Calculated properties

Within LDA on r2SCAN+rVV10 geometries, a free-standing (110) film of 3 cation layers cut from rock salt (Fm-3m) AlN (bare) (remark: not checked against measurements) is found to have an energy of the crystal that it was cut from relative to the bulk wurtzite (P63mc) phase of 188.1 meV per cation.